Within r2SCAN, Y4Pd3Si in Pmm2 is found to have an optical dielectric constant (real part, 633 nm) of -2.8 and an ε″(633 nm) of 15. Within r2SCAN, CaYGa<sub>2</sub> intermetallic in Amm2, No. 38 is found to have an optical dielectric constant (real part, 633 nm) of 2.6 and an ε″(633 nm) of 14. MoGaAl<sub>4</sub> intermetallic in Cmc2<sub>1</sub>, No. 36 was studied in r2SCAN, where its optical dielectric constant (real part, 633 nm) equals 7.8 and its ε″(633 nm) equals 27. Ca<sub>4</sub>Au<sub>2</sub>Bi<sub>5</sub> intermetallic in P2/m, No. 10 was studied in r2SCAN+rVV10, where its optical dielectric constant (real part, 633 nm) equals -7.3 and its ε″(633 nm) equals 12. Within r2SCAN, Hf<sub>2</sub>TiRu intermetallic in P4/mmm, No. 123 is found to have an optical dielectric constant (real part, 633 nm) of 0.67 and an ε″(633 nm) of 21. Within r2SCAN, Pd<sub>6</sub>Cu<sub>5</sub>S (palladium copper sulfide) in Immm, No. 71 is found to have an optical dielectric constant (real part, 633 nm) of -5.5 and an ε″(633 nm) of 20. ScAgAu<sub>3</sub> intermetallic in Cm, No. 8 was studied in r2SCAN, where its optical dielectric constant (real part, 633 nm) equals -2.1 and its ε″(633 nm) equals 23. Au<sub>5</sub>Ga<sub>2</sub>Al<sub>2</sub> intermetallic in P-1, No. 2 was studied in r2SCAN, where its optical dielectric constant (real part, 633 nm) equals -12 and its ε″(633 nm) equals 25. Within r2SCAN, K<sub>2</sub>Au intermetallic in I4/mcm, No. 140 is found to have an optical dielectric constant (real part, 633 nm) of 0.94 and an ε″(633 nm) of 2.1. Within r2SCAN, Cu<sub>3</sub>Au<sub>7</sub> intermetallic in C2/m, No. 12 is found to have an optical dielectric constant (real part, 633 nm) of -8.9 and an ε″(633 nm) of 6.5. Within r2SCAN, LaNiRh<sub>2</sub> intermetallic in R-3m, No. 166 is found to have an optical dielectric constant (real part, 633 nm) of -8.6 and an ε″(633 nm) of 26. VW2Mo2 in R-3m was studied in r2SCAN, where its optical dielectric constant (real part, 633 nm) equals -0.04 and its ε″(633 nm) equals 27. Within r2SCAN, ScZrAl<sub>2</sub> intermetallic in P4/mmm, No. 123 is found to have an optical dielectric constant (real part, 633 nm) of 2.0 and an ε″(633 nm) of 18. Within r2SCAN, ScHfAl<sub>2</sub> intermetallic in Cmmm, No. 65 is found to have an optical dielectric constant (real part, 633 nm) of -0.75 and an ε″(633 nm) of 18. Within r2SCAN, Hf<sub>6</sub>IrTe<sub>2</sub> (hafnium iridium telluride) in P-62m, No. 189 is found to have an optical dielectric constant (real part, 633 nm) of -1.2 and an ε″(633 nm) of 22. Within r2SCAN, Sc<sub>4</sub>Mg<sub>2</sub>Zr intermetallic in Cmmm, No. 65 is found to have an optical dielectric constant (real part, 633 nm) of -10 and an ε″(633 nm) of 15. Within r2SCAN, Mg<sub>8</sub>Ga<sub>3</sub>Sn<sub>2</sub> intermetallic in Cmmm, No. 65 is found to have an optical dielectric constant (real part, 633 nm) of 1.3 and an ε″(633 nm) of 33. Within r2SCAN, Na<sub>2</sub>RaSn intermetallic in Pmmn, No. 59 is found to have an optical dielectric constant (real part, 633 nm) of -0.17 and an ε″(633 nm) of 18. Within r2SCAN, NiCu4Zn5 in P4/mmm is found to have an optical dielectric constant (real part, 633 nm) of -14 and an ε″(633 nm) of 5.8. ZrTiSbP in P-3m1 was studied in r2SCAN, where its optical dielectric constant (real part, 633 nm) equals 5.3 and its ε″(633 nm) equals 17. Ta2WCo9 in P4/mmm was studied in r2SCAN, where its optical dielectric constant (real part, 633 nm) equals 15 and its ε″(633 nm) equals 48. Within r2SCAN, Y2CuGa in P4/mmm is found to have an optical dielectric constant (real part, 633 nm) of -2.5 and an ε″(633 nm) of 19. Within r2SCAN, LaHfTaN₃ (lanthanum hafnium tantalum nitride) in P2₁/m is found to have an optical dielectric constant (real part, 633 nm) of 4.1 and an ε″(633 nm) of 9.5. MgAg<sub>8</sub> intermetallic in I4/mmm, No. 139 was studied in r2SCAN, where its optical dielectric constant (real part, 633 nm) equals -18 and its ε″(633 nm) equals 1.8. Within r2SCAN, CaAuSb in P63/mmc is found to have an optical dielectric constant (real part, 633 nm) of 11 and an ε″(633 nm) of 24. SbAs<sub>3</sub> in Pmm2, No. 25 was studied in r2SCAN, where its optical dielectric constant (real part, 633 nm) equals 4.7 and its ε″(633 nm) equals 25. Within r2SCAN, Ca<sub>2</sub>Pt<sub>2</sub>Cu intermetallic in C2/c, No. 15 is found to have an optical dielectric constant (real part, 633 nm) of 0.60 and an ε″(633 nm) of 14. FeRhAu intermetallic in Cmcm, No. 63 was studied in r2SCAN, where its optical dielectric constant (real part, 633 nm) equals -5.1 and its ε″(633 nm) equals 24. Within r2SCAN, Zr2Pt2Ag in P4/mbm is found to have an optical dielectric constant (real part, 633 nm) of 0.90 and an ε″(633 nm) of 15. Within r2SCAN+rVV10, PdPtSe<sub>4</sub> (palladium platinum selenide) in P2/m, No. 10 is found to have an optical dielectric constant (real part, 633 nm) of 3.0 and an ε″(633 nm) of 26. ZrAs<sub>2</sub> (zirconium arsenide) in Pnma, No. 62 was studied in r2SCAN, where its optical dielectric constant (real part, 633 nm) equals 16 and its ε″(633 nm) equals 20. NbAl2 in Cmcm was studied in r2SCAN, where its optical dielectric constant (real part, 633 nm) equals 6.9 and its ε″(633 nm) equals 18.